{"compound": "Nb diffusion along the Σ17 (530)[001] symmetric tilt grain boundary in bcc Mo", "method": "PBEsol", "remark": "the same calculation in r2SCAN missed its lab check; may depend on the cell's width", "Em(Nb_i) along [35̄0], interstitial or interstitialcy [eV]": 2.01}